Calculated properties

crystal, system, functional, remark, "O 1s binding energy shift without final-state effects, relative to the O average in the defect-free film [eV]", "ΔEB(O 1s, initial state) with respect to the same site in the defect-free cell [eV]"
amorphous In-Ga-Zn-O (In:Ga:Zn = 1:2:1), "O atom (bonded to 1 In, 1 Ga and 1 Zn; 2.41 Å from the defect) at an O vacancy with two H 2.2 and 4.7 Å away (charge +2; as one H on metal and a hydroxyl; the missing O was bonded to 2 In, 1 Ga and 1 Zn; the metals nearest to the vacant site are Zn at 2.0 Å, Ga at 2.1 Å, In at 2.5 Å, In at 2.9 Å and Ga at 3.2 Å)", DFT-r2SCAN, "not checked against measurements; a learned potential made the glass; without the cell's charged background, about 0.2 eV higher per unit of positive charge; with the core hole its sign may differ", -0.37, 0.05